DFT results

formula, space group, theory, remark, result
orthorhombic CrV6Ge, Amm2, DFT (r2SCAN), -, elastic constant C11 287 GPa; elastic constant C12 157 GPa; elastic constant C13 158 GPa; elastic constant C22 290 GPa; elastic constant C23 164 GPa; elastic constant C33 288 GPa
calcite LuBO3, R-3c, DFT (r2SCAN), -, valence-band separation E_v1 − E_v2 0.39 eV
cubic Ca4LiB3N6, Im-3m, DFT (r2SCAN), -, average Bader charge of Li 0.90 e; average Bader charge of Ca 1.54 e; average Bader charge of B 2.09 e; average Bader charge of N -2.22 e
tetragonal CoLaN, P4_2/mmc, DFT (r2SCAN), -, σ_abs/V for a small spherical nanoparticle in water at λ = 400–700 nm 20 μm²/μm³; σ_abs/V for a small spherical nanoparticle in water at λ = 700–1350 nm 6.7 μm²/μm³
tetragonal Ga7NiLa2, P4mm, DFT (r2SCAN), -, ω_p 3.21 eV; root-mean-square Fermi velocity 6.31 ×10⁵ m/s; bulk resistivity × electron mean free path 33.3 ×10⁻¹⁶ Ω m²; minimum plasma frequency 2.03 eV; ħω_p (max) 3.66 eV; product of bulk resistivity and mean free path (ρ_0λ) along the optimal axis 26.6 ×10⁻¹⁶ Ω m²
monoclinic C16H18Br2Sn, P2_1, r²SCAN+rVV10, -, number of electrons in occupied 5s states per Sn atom 1.2; occupied Sn 5s band centre relative to the VBM -6.96 eV; number of electrons in occupied 5p states per Sn atom 1.8; number of electrons in occupied 2p states per C atom 3.2; number of electrons in occupied 1s states per H atom 0.7; occupied H 1s band centre relative to the VBM -5.05 eV
La2NiCuGe2, P-6m2, DFT (r2SCAN), "metallic, and in good metals electrons carry most of the heat", electronic thermal conductivity from the Wiedemann–Franz law at 300 K 20 W m-1 K-1; bulk/shear modulus ratio 2.18; longitudinal sound velocity v_L 4.51 km s⁻¹; shear sound velocity 2.41 km s⁻¹; average sound velocity 2.69 km s⁻¹; T_Debye 287 K; lower limit of lattice thermal conductivity 0.67 W m-1 K-1
hexagonal InZnSr, P-6m2, DFT (r2SCAN), -, density of electronic states at ε_F 0.44 per eV per atom
Ag2MgInS4, I-4, DFT (r2SCAN), -, elastic constant C11 67.8 GPa; elastic constant C12 57.6 GPa; elastic constant C13 56.1 GPa; elastic constant C33 61.2 GPa; elastic constant C44 17.3 GPa; elastic constant C66 20.2 GPa
Ag2CuRhO4, P2/m, r²SCAN+U, -, number of electrons in occupied 4d states per Ag atom 9.7; occupied Ag 4d band centre relative to E_F -3.70 eV; number of electrons in occupied 3d states per Cu atom 9.2; occupied Cu 3d band centre relative to E_F -3.86 eV; number of electrons in occupied 4d states per Rh atom 7.0; occupied Rh 4d band centre relative to E_F -3.20 eV
rhombohedral In3Ba4, R-3, DFT (r2SCAN), -, elastic constant C11 35.0 GPa; elastic constant C12 18.5 GPa; elastic constant C13 12.1 GPa; elastic constant C33 41.9 GPa; elastic constant C44 10.6 GPa; elastic constant C14 -3.7 GPa
monoclinic PaRb2Po3, C2/m, hybrid DFT (HSE06), -, calculated lowest direct bandgap 2.47 eV
orthorhombic ZnLaFrTe3, Cmcm, r²SCAN+rVV10, -, ΔE_hull 0.0 meV per atom; density 5.73 g cm⁻³; ΔE_f with SOC -1.327 eV/atom
monoclinic OsHg2Na2O6, C2/m, DFT (r2SCAN), -, m_e* (DOS) 5.5 m₀; N_c at 300 K 3.2e+20 per cm³; energy separation to the next conduction band 0.02 eV; hole effective mass 1.7 m₀; hole DOS effective mass 8.0 m₀; effective valence band density of states (300 K) 5.7e+20 per cm³
CaGa2Ge2, P-3m1, DFT (r2SCAN), -, interband contribution to ε_2 at 0.5 eV 12; interband contribution to ε_2 at 0.75 eV 4.4; interband contribution to ε_2 at 1 eV 2.6; interband contribution to ε_2 at 1.25 eV 3.4; interband contribution to ε_2 at 1.5 eV 6.8; interband contribution to ε_2 at 2 eV 20
rhombohedral RuNi6Ca3B2, R-3m, DFT (r2SCAN), -, L* 78; redness (a*) 4; b* value 4; C* value in CIELAB color space 6